Crystal & Symmetry & Case & Method & Volume [Å³ per atom] \\
\hline
ScAs3Se4Te2 & Cm & - & rev-vdW-DF2 & 26 \\
NbCo3 & I4/mmm & P = 6 GPa & DFT (LDA) & 11 \\
aluminum niobate & Cmcm & - & DFT-PBEsol & 12 \\
Pb3HgSe2Te2 & Amm2 & - & PET-OMat-S (machine-learned potential) & 33 \\
Hf3Zr3PtSb2 & P-62m & (11-20) in-plane biaxial strain of -0.5% & PET-OMat-S (machine-learned potential) & 22 \\
Fe2KSe2 & I4/mmm & - & DFT-PBEsol & 20 \\
tetragonal SrCuO2 & - & +0.75% [001] uniaxial strain & HISS & 13 \\
TiMoRuIr5 & Pmm2 & - & PET-OMAD-S (machine-learned potential) & 14 \\
NiW3 & Fm-3m & - & EAM (force field) & 15 \\
Sc6ZrTa & Pmm2 & - & DFT-PBEsol & 22 \\
SrPdSb & P63/mmc & - & r²SCAN+SOC & 27 \\
ZrTi2C3 & Immm & - & DFT-r2SCAN & 11 \\